DFT results

According to r²SCAN, Al2O3 (Pm) has a number of electrons in occupied 3p states per Al atom of 0.7, a mean energy of the filled aluminum 3p states measured from the valence band edge of -3.59 eV, a number of electrons in occupied 2p states per O atom of 5.2 and a mean energy of the filled oxygen 2p states measured from the valence band edge of -2.60 eV.

According to r²SCAN+rVV10, Sb3AsS6 (P21/m) has a number of electrons in occupied 3p states per S atom of 4.5 and a mean energy of the filled sulfur 3p states measured from the valence band edge of -3.15 eV.

At the r²SCAN level, Ba2Pt4ZnSn3 (P-4m2) shows a number of electrons in occupied 5p states per Ba atom of 6.0, a DOS-weighted average of E − E_F over occupied Ba 5p states of -13.41 eV, a number of electrons in occupied 5d states per Pt atom of 9.2, a DOS-weighted average of E − E_F over occupied Pt 5d states of -3.15 eV, a number of electrons in occupied 3d states per Zn atom of 10 and a DOS-weighted average of E − E_F over occupied Zn 3d states of -7.20 eV.

According to r²SCAN, La2IrPt3Ga4 (P-4m2) has a number of electrons in occupied 5d states per Pt atom of 8.9, a DOS-weighted average of E − E_F over occupied Pt 5d states of -3.70 eV, a number of electrons in occupied 4s states per Ga atom of 1.2, a DOS-weighted average of E − E_F over occupied Ga 4s states of -6.88 eV, a number of electrons in occupied 4p states per Ga atom of 2.1 and a DOS-weighted average of E − E_F over occupied Ga 4p states of -3.32 eV.